Simulation summary

Task: estimate the HSE result for the (100) surface of Mg2CdZnSe4 in I-42m (5.9 Å film).
Answer: surface energy 1.00 J/m2

Q: What does GGA-PBEsol give for a Cs₂MgBr₄(100) slab in I4/mmm, #139 (10.7-Å-thick slab)?
A: The surface energy is 0.16 J/m2.

Q: What does HSE12s give for a La₃Cu₂Zn₇(100) slab in C2/m, #12 (8.8-Å-thick slab) (remark: doubtful: it includes the strain energy of another functional's geometry)?
A: The surface energy is 0.91 J/m2.

Q: What does MACE-MPA-0 (machine-learned potential) give for a Sr₂Au₃Ag(010) slab in Cm, #8 (9.4-Å-thick slab)?
A: The surface energy is 0.62 J/m2.